Calculated properties

crystal  case  functional  remark  infrared intensity (per cell, field normal to the surface) [km/mol]
OH-terminated α-cristobalite SiO2(101) with 4.9 single Si-OH groups per nm²  band of the Si-O stretch of OH bonded to Si (mixed with the bend of OH bonded to Si; motion of the slab's own bonds; 5 modes per cell) at the reacting site before the step O-H* + Si(nPr)Cl3 → O-SiCl3* + C3H8, 1.6 nm² supercell  r²SCAN+rVV10  not checked against measurements  370